Simulation summary

At the SevenNet-0 (machine-learned potential) level, Ru2BaSrO6 (#225) shows an atomic volume of 13 Å³/atom.
At the PBEsol level, Mg4S2SeTe (#74) (Imma-ordered, unlike-pair fraction 62%) shows an electron band mass of 0.27 m_e.
According to PBEsol, NiAl2 (P-3m1) has an atomic volume of 14 Å³/atom.
At the r²SCAN level, HfSi5Ge6 (C2) (remark: without LO-TO splitting) shows a top zone-centre optical mode of 395 cm-1.
According to PBEsol, Ge2SSe (R-3m) has a formation energy from the elements of -0.2 eV per atom.
At the PBE level, AlInN2 (#156) ((0001) plane strained biaxially by +0.5%) shows a lowest Γ-point phonon frequency excluding acoustic modes (imaginary reported as negative) of 145.4 cm-1.
According to PBE0@PBE, Si2CGe (#122) ((100) plane strained biaxially by +0.75%) has a theoretical E_g (direct) of 1.700 eV.
According to AM05, Ti5ZrN6 (#12) has an atomic volume of 10 Å³/atom.